First-principles data

formula & space group & case & method & strain energy [meV per atom] & average in-plane stress (σxx + σyy)/2 (tensile > 0) [GPa] \\
\hline
K3InBr4 & I4/mmm, #139 & biaxially strained by +1.2% in the (001) plane & LDA & 1.641 & 0.641 \\